DFT results

According to ωB97M-V//ωB97X-D3(BJ), the gas-phase ligand-exchange reaction SiCl4 + AlH(CH3)2 → SiHCl3 + Al(CH3)2Cl (remark: not checked against measurements) has a singlet TS enthalpy at 298 K with respect to the isolated reactants (step 1 of 2) of -1.6 kJ/mol.
At the ωB97M-V//ωB97X-D3(BJ) level, the gas-phase abstraction CoCl2 + CH3 → CoCl + CH3Cl (remark: this method missed its lab check on activation energies; the saddle lies below the separated products; part of the path wasn't followed, so the barrier may be higher) shows a transition-state enthalpy at 298 K (relative to the separated reactants, triplet path) of 8.6 kJ/mol.
According to r2SCAN-D4//ωB97X-D3(BJ), the gas-phase ligand exchange Pt(MeCp)(CH3)3 + AlH3 → PtH(CH3)3 + AlH2(MeCp) (remark: not checked against measurements) has a singlet TS enthalpy at 298 K with respect to the isolated reactants (step 1 of 2) of -9.7 kJ/mol.
At the r2SCAN-D4//ωB97X-D3(BJ) level, the gas-phase insertion MoH2Cp2 + SiCl2 → MoH(SiHCl2)Cp2 (remark: the same calculation in ωB97M-V missed its lab check on activation energies; part of the path wasn't followed, so the barrier may be higher) shows a ΔH‡(298 K) from separated reactants on the singlet surface of -8.0 kJ/mol.
According to r2SCAN-D4//ωB97X-D3(BJ), the gas-phase reaction MoO2Br2 + Si(OCH3)(OSiH3)3 → MoO2(CH3O)Br + SiBr(OSiH3)3 (second reactant: a molecular model of a methoxy group; surface modeled: silica) (remark: not checked against measurements; part of the path wasn't followed, so the barrier may be higher) has a ΔH‡(298 K) from separated reactants on the singlet surface of 70.6 kJ/mol.
At the r2SCAN-D4//ωB97X-D3(BJ) level, the gas-phase protolysis Ru(EtCp)(dmpd) + HI → Ru(EtCp)I + Hdmpd (Hdmpd: 2,4-dimethyl-1,3-pentadiene, dmpd: 2,4-dimethylpentadienyl) (remark: the same calculation in ωB97M-V missed its lab check on activation energies; a far lower saddle may exist) shows a singlet TS enthalpy at 298 K with respect to the isolated reactants (step 1 of 2) of -20.5 kJ/mol.
At the PW6B95-D3(BJ)//ωB97X-D3(BJ) level, the gas-phase ligand exchange Pt(acac)2 + SiH2Cl2 → Pt(acac)Cl + SiH2ClOC(CH3)(CHC(CH3)(O)) (acac: acetylacetonate) (remark: not checked against measurements) shows a singlet TS enthalpy at 298 K with respect to the isolated reactants (step 2 of 2) of 77.9 kJ/mol.
At the ωB97M-V//ωB97X-D3(BJ) level, the gas-phase oxidative addition Rh(C2H4)Cp + H2 → RhH2(C2H4)Cp (remark: this method missed its lab check on activation energies) shows a singlet TS enthalpy at 298 K with respect to the isolated reactants (step 2 of 2) of -65.6 kJ/mol.